DFT results

When orthorhombic Ti2NbTaCo4Si4 [Pmm2] is calculated with hybrid DFT (HSE06), the formation energy is -0.22 eV/atom.

We ran r2SCAN+D3(BJ) on orthorhombic Sn3ZnO4 [Amm2] and found that its formation energy is -1.34 eV/atom.

We ran PBEsol+D3 on monoclinic Ag2HgSnS2Se2 [C2] (remark: doubtful: it includes the strain energy of another functional's geometry) and found that its formation energy is -0.25 eV/atom.

We ran DFT-PBEsol on SnGe4SSe4 [R3m] and found that its formation energy is -0.29 eV/atom.

We ran DFT (LDA) on SbVO4 [I41/a] and found that its formation energy is -2.21 eV/atom.

We ran r2SCAN+SOC on tetragonal YRuSi [P4/nmm] (remark: doubtful: it includes the strain energy of another functional's geometry) and found that its formation energy is -0.90 eV/atom.

When Li2BaMg2Si2 [R-3m] is calculated with DFT (r2SCAN) (remark: doubtful: it includes the strain energy of another functional's geometry), the formation energy is -0.36 eV/atom.

We ran r2SCAN+D3(BJ) on trigonal Zr2Sn2SSe7 [P3m1] and found that its formation energy is -1.02 eV/atom.

We ran DFT-PBEsol on rhombohedral Sc4Ir3Ag [R-3m] and found that its formation energy is -0.83 eV/atom.

Measurements on Cu3Si (phase not stated) find a formation enthalpy of -13.6 kJ/mol. When cubic Cu3Si [Pm-3m] is calculated with BEEF-vdW (remark: doubtful: it includes the strain energy of another functional's geometry), the formation energy is 0.00 eV/atom.

We ran DFT-PBEsol on monoclinic Cs2NH5 [Cm] and found that its formation energy is -0.30 eV/atom.

We ran DFT (LDA) on At2Br [C2] and found that its formation energy is -0.37 eV/atom.

We ran MACE-MPA-0 (machine-learned potential) on Ir2CoPt [R3m] and found that its formation energy is 0.03 eV/atom.

We ran r2SCAN+rVV10 on trigonal Rb2MgFeH6 [P-3m1] and found that its formation energy is -0.30 eV/atom.

We ran AM05 on tetragonal Ti8CuNi2Pt [I4/mmm] and found that its formation energy is -0.36 eV/atom.

We ran AM05 on cubic SrPd4Ag [F-43m] and found that its formation energy is -0.32 eV/atom.

When monoclinic PtPdS4 [C2/m] is calculated with rev-vdW-DF2, the formation energy is -0.37 eV/atom.

We ran DFT (r2SCAN) on Ti2MoGa2 [P4/mbm] and found that its formation energy is -0.41 eV/atom.

We ran r2SCAN+SOC on monoclinic SnTiNb2S8 [C2] (remark: doubtful: it includes the strain energy of another functional's geometry) and found that its formation energy is -1.05 eV/atom.

When monoclinic Sr2Ca6Si3Ge [Pm] is calculated with PET-OMat-S+D3(BJ) (machine-learned potential), the formation energy is -0.53 eV/atom.

When tetragonal Ti8Zn [I4/mmm] is calculated with DFT (r2SCAN), the formation energy is -0.02 eV/atom.

We ran DFT (r2SCAN) on tetragonal MnFe7Pt3Ni3 [P4mm] and found that its formation energy is -0.15 eV/atom.

When monoclinic Ca3Ga4Si2 [C2/m] is calculated with rMS-RPBEl (remark: doubtful: it includes the strain energy of another functional's geometry), the formation energy is -0.44 eV/atom.

We ran PET-MAD-S 1.6 (machine-learned potential) on orthorhombic Sr2PbF6 [Immm] and found that its formation energy is -3.72 eV/atom.